Calculations on the (0001) facet of BaAl₂Sb₂O₇ (R32) with r²SCAN yield an ionization energy of 4.84 eV.
Calculations on CaLaCoNbO₆ (Pc) with r²SCAN+U yield a shear modulus of 67 GPa and a Young's modulus of 177 GPa.
Calculations on La₄Ir₂Cl (R3̄m) with r²SCAN+D4 yield a volume of 31.0 Å³/atom.
With r²SCAN, we obtain for BaSe₂S (P4̄2₁m) a bulk modulus of 33 GPa.
With r²SCAN, we obtain for the (110) facet of Sr₆Al₇O₁₆ (I4̄3d) a surface energy of 1.18 J/m2.
With TASK, we obtain for scandium aluminate perovskite a calculated excess of the least direct gap over the band gap in TASK of 0.17 eV.
Calculations on the (010) facet of Cu₂MnGeSe₄ (Pmn2₁) with r²SCAN yield an adsorption energy of O by r2SCAN of 1.929 eV, an adsorption energy of OOH by r2SCAN of 4.23 eV and an adsorption energy of O less that of OOH by r2SCAN of -2.30 eV.
With r²SCAN, we obtain for the (30-1) surface of Zn2Sn2As3P (C2) a surface energy of 0.73 J/m2.
Calculations on the (112) facet of TiCuSi (Pnma) with r²SCAN yield a work function of 4.52 eV.
Calculations on the (0001) facet of HfSn₂ (P6₂22) with r²SCAN (remark: on (0001), with the saddle 0.49 eV below the gas) yield a barrier to splitting gaseous H2O in r2SCAN of 0.00 eV.
With r²SCAN, we obtain for the (101̄2) facet of Hf₂CdN (P6₃/mmc) a work function of 3.93 eV.
Calculations on a neutral Se-site vacancy (V_Se) in Ge₃TeSe₂ (P3m1) with r²SCAN+rVV10 yield a change of the net moment by a vacancy of 0.00 μB.
Calculations on the (1-10) surface of Mg16Sn8Ge8AsP31 (P1) with r²SCAN yield a surface energy of 0.80 J/m2.
With GGA-PBEsol, we obtain for the (201) facet of LaSnO (P4/nmm) a surface energy of 0.73 J/m2.
With r²SCAN, we obtain for CaGe₄O₉ (P321) a density of 4.60 g/cm³, an energy above competing phases of 54 meV/atom and a cohesive energy of 5.11 eV/atom. Measurements on CaGe4O9 (hexagonal) find a density of 4.61 g/cm³.
With BEEF-vdW against the same mixture relaxed again, we obtain for BaLaSn (I4/mmm) (compare: mixture) an energy in BEEF-vdW above the mixture of its competing phases of 29 meV per atom.
With r²SCAN, against HSE06's band edges, we obtain for interstitial Cl in Ca5Ga6O14 (Cmc21) a defect's acceptor level, above the valence-band top of 2.06 eV and a defect's deepest level, from the nearer band edge of 2.06 eV.
With r²SCAN, we obtain for the (001) surface of Sr3Mg2O5 (Immm) a surface energy of 0.78 J/m2.
With r²SCAN, we obtain for Ag₂FeSnSe₄ (I4̄) a density of 5.56 g/cm³, an energy above competing phases of 8 meV/atom and a cohesive energy of 3.30 eV/atom.
Calculations on rhombohedral boron carbide with r²SCAN yield a bulk modulus of 234 GPa. Experimentally, B4C (R-3m) has a bulk modulus of 253.7 GPa (298 K).
With r²SCAN+rVV10, we obtain for Ti₄CN₃ (R3̄m) a calculated band gap of 0.00 eV.
Calculations on BaAl₄S₇ (Pmn2₁) with r²SCAN yield a density of 2.82 g/cm³, an energy above competing phases of -1 meV/atom and a cohesive energy of 4.62 eV/atom.
With r²SCAN, we obtain for Pb₁₆Ti₁₅TaO₄₈ (I4mm) a bulk modulus of 74 GPa.
With r²SCAN, we obtain for Tb₄HgS₂ (Cmcm) a density of 8.58 g/cm³, an energy above competing phases of 3 meV/atom and a states at Fermi level of 0.65 per eV per atom.